Compound; Symmetry; Method; Result
Sn2STe3; Cm, #8; r2SCAN+D3(BJ); formation energy -0.17 eV per atom
zinc-blende BeS; F-43m; DFT-PBEsol; static dielectric constant ε0 7.2